Compound & System & Functional & Remark & Quadrupole coupling C_Q of ¹¹⁵In [MHz] \\
\hline
low-density a-InGaZnO$_4$ (ρ = 4.75 g/cm³) & In atom (bonded to 4 O; 2.50 Å from the defect) at interstitial H (charge -1; as H on metal; nearest metals Zn at 1.6 Å, In at 2.5 Å, Zn at 2.7 Å, Zn at 3.0 Å and In at 3.1 Å) & LAK on r2SCAN geometries & such values missed their lab check, which had only other elements; a learned potential made the glass; usually not the lowest form at this charge; includes a lasting rearrangement of the glass & -349 \\